DFT results

[r2SCAN+rVV10] BeCl2 in I41/acd: magnetic moment = 0.00 μB per atom
[r2SCAN+rVV10] HgHf3Te6 in R3m, #160: magnetic moment = 0.00 μB per atom